DFT results

Crystal, Symmetry, Theory, Mean distance from the Hg site to its 4 nearest neighbours [Å]
Cu2HgSiSSe3, Cm, r2SCAN, 2.667